DFT results

compound	system	functional	remark	⁶⁷Zn quadrupole coupling constant (C_Q) [MHz]
a-InGaZnO₄	Zn atom (bonded to 4 O; 2.71 Å from the defect) at interstitial H (charge -1; as a hydroxyl; nearest metals Ga at 2.3 Å, Ga at 2.4 Å, Ga at 2.7 Å, Zn at 2.7 Å and Zn at 2.7 Å)	HSE06 on r2SCAN geometries	such values missed their lab check; a learned potential made the glass; the structure isn't a minimum in HSE06; it may ionize in a larger cell; metals trap two of the electrons, and in HSE06 such forms are almost never as stable as charge +1; includes a lasting rearrangement of the glass	27.8